Calculated properties

We ran HSE03 on monoclinic Ca₄Sr₂P₃At₃ (C2/m, monoclinic) (remark: doubtful: it includes the strain energy of another functional's geometry) and found that its energy of mixing from Sr2PAt and Ca2PAt in the R-3m structure is 5.723 meV/atom.